At the r2SCAN+rVV10 level, the etch step (*O)2Si(OH)2 + HCl(g) → (*O)SiCl(OH)2 + *OH (HCl breaking the Si-O back bond) on α-quartz SiO<sub>2</sub>(0001) with 9.7 OH per nm², all in geminal Si(OH)2 pairs (1.44 nm² cell) shows a zero-point energy correction to the activation barrier, relative to the adsorbed state of 0.08 eV, a zero-point energy correction to the transition-state energy, relative to the separated reactants of 0.13 eV, a ZPE correction to the adsorption energy before reaction of 0.05 eV and a zero-point correction to ΔE<sub>r</sub>, infinitely separated reactants to product of 0.12 eV.

At the r2SCAN+rVV10 level, the reaction SiH2Cl2(g) → SiH2Cl* + Cl* (dissociative adsorption) at neighbouring atoms of two dimers in one row (bare Si and bare Si) on otherwise H-terminated Si(001)-(2×1) (2.36 nm² cell) shows a ΔZPE‡ (transition state minus adsorbed state) of -0.01 eV, a zero-point energy correction to the transition-state energy relative to the separated reactants of 0.00 eV, a ZPE correction to the adsorption energy of the unreacted adsorbed state of 0.01 eV and a change in the product's energy relative to the separated reactants on including ZPE of 0.02 eV.